Formula  Space group  System  Theory  Remark  Volume per atom [Å³/atom]
NbMoSSe3  P3m1  -  GFN1-xTB (tight binding)  doubtful: it relaxed to a cell whose proportions differ from the given one's by over 8%  18.2
Fe2MnNi  R-3m  -  SevenNet-0 (machine-learned potential)  -  11.0
KSnPBr2  P-6m2  -  r2SCAN  -  32.0
SnHf2MoS8  P3m1  -  PBE+D3(BJ)  -  20.5
Pb2SnS2Se  I4mm  +0.5% uniaxial strain along [100]  MACE-MPA-0 (machine-learned potential)  -  27.6
ordered HgTe0.5S0.5  P-4m2  -  PBE  doubtful  31.8
Zr2TiVSi4  Pmm2  at 12 GPa  MACE-MPA-0 (machine-learned potential)  -  15.0
CoZn3O4  Pm  -  PBEsol  -  11.7